magnesiotaaffeite-2N'2S (Al$_{8}$BeMg$_{3}$O$_{16}$) (T = 300 K) was studied in r²SCAN, where its cubic forces at classical thermal displacements percent of harmonic equals 12, its four phonon percent of heat carrying phonons scattering equals 2 and its tunnelling percent of conductivity equals 4.
Within r2SCAN+rVV10, CsGaS2-mC16 in C2/c is found to have a mean on site force constant (Cs) of 24 N/m, a mean on site force constant (Ga) of 197 N/m and a mean on site force constant (S) of 123 N/m.